Simulation summary

In4SbAsP2 [I-4], (110) surface by r2SCAN+rVV10 -> specific surface energy 0.71 J/m2
PdAs2 [Pnnm], (100) surface by r2SCAN+rVV10 -> specific surface energy 1.11 J/m2